We ran r2SCAN+rVV10 on cubic AgAl5S8 (F-43m, No. 216) and found that its magnetic moment per atom is 0.00 μB per atom.

We ran r²SCAN on orthorhombic NdCrB4 (Pbam, No. 55) (remark: 4f moments left out) and found that its magnetic moment per atom is 0.00 μB per atom.

We ran r²SCAN on monoclinic K4IrO4 (C2/m, No. 12) and found that its magnetic moment per atom is 0.00 μB per atom.

We ran vdW-DF-cx on orthorhombic SrCaSi (Pnma, No. 62) and found that its magnetic moment per atom is 0.00 μB per atom.

We ran r2SCANh on triclinic Bi14WO24 (P1, No. 1) and found that its magnetic moment per atom is 0.00 μB per atom.

When orthorhombic CaMgBi (Pnma, No. 62) is calculated with r2SCAN+rVV10, the magnetic moment per atom is 0.00 μB per atom.

We ran HSE06 on farringtonite Mg3(PO4)2 (P21/c) and found that its magnetic moment per atom is 0.00 μB per atom.

We ran r²SCAN on cubic Ca3Au (Pm-3m, No. 221) and found that its magnetic moment per atom is 0.00 μB per atom.

We ran r2SCAN+rVV10 on orthorhombic Ca3Zr2O7 (Cmcm, No. 63) and found that its magnetic moment per atom is 0.00 μB per atom.

When ZrOTe (P4/nmm) is calculated with HSE06, the magnetic moment per atom is 0.00 μB per atom.

When anti-ThCr2Si2-type Er2BiO2 is calculated with r²SCAN (remark: 4f moments left out), the magnetic moment per atom is 0.00 μB per atom.

When chalcopyrite LiInSe2 (I-42d, No. 122) is calculated with r²SCAN, the magnetic moment per atom is 0.00 μB per atom.

When monoclinic Zr2SeS2 (C2/m, No. 12) is calculated with r²SCAN, the magnetic moment per atom is 0.00 μB per atom.

When tetragonal TlCuMnS2 (I-4m2, No. 119) is calculated with r²SCAN, the magnetic moment per atom is 0.00 μB per atom.

When monoclinic LaY3Sc4O12 (Pm, No. 6) is calculated with r2SCAN+rVV10, the magnetic moment per atom is 0.00 μB per atom.

When rhombohedral Zr2Nb2C3 (R-3m, No. 166) is calculated with r²SCAN, the magnetic moment per atom is 0.00 μB per atom.

We ran r²SCAN on hexagonal Fe6Si2B (P-62m, No. 189) and found that its magnetic moment per atom is 1.48 μB per atom.

We ran r²SCAN on cubic AcBi (Fm-3m, No. 225) and found that its magnetic moment per atom is 0.00 μB per atom.

When monoclinic Cs6RbP (C2/c, No. 15) is calculated with r²SCAN (remark: the magnetic order is undecided), the magnetic moment per atom is 0.05 μB per atom.

We ran r²SCAN on rhombohedral Pd4Zn3 (R-3, No. 148) and found that its magnetic moment per atom is 0.00 μB per atom.

When hexagonal CaAuBi (P6_3mc, No. 186) is calculated with r2SCAN+rVV10, the magnetic moment per atom is 0.00 μB per atom.

We ran r2SCAN+U on tetragonal PtCrSbO6 (P4_2nm, No. 102) and found that its magnetic moment per atom is 0.00 μB per atom.

When NiAs-type FeSb is calculated with r²SCAN, the magnetic moment per atom is 0.00 μB per atom.

When CuPdF4 (C2/m) is calculated with r²SCAN, the magnetic moment per atom is 0.17 μB per atom.

We ran r²SCAN on Mg2RuSi2 (C2/m) and found that its magnetic moment per atom is 0.00 μB per atom.

When orthorhombic Rb2PtSb (Cmcm, No. 63) is calculated with r2SCAN+rVV10 (remark: the magnetic order is undecided), the magnetic moment per atom is 0.13 μB per atom.

When monoclinic RaGe7N10 (Pc, No. 7) is calculated with r²SCAN, the magnetic moment per atom is 0.00 μB per atom.

When LiGaGe-type LiZnSb is calculated with r²SCAN, the magnetic moment per atom is 0.00 μB per atom.

We ran HSE06 on orthorhombic La3WO7 (Cmcm, No. 63) and found that its magnetic moment per atom is 0.09 μB per atom.

We ran r²SCAN on cubic RuZn6 (Fm-3m, No. 225) and found that its magnetic moment per atom is 0.00 μB per atom.

We ran r²SCAN on hexagonal Hf2CSb (P6_3/mmc, No. 194) and found that its magnetic moment per atom is 0.00 μB per atom.

We ran r²SCAN on tetragonal Fe4Pt5 (I4/mmm, No. 139) (remark: the magnetic order is undecided) and found that its magnetic moment per atom is 1.66 μB per atom.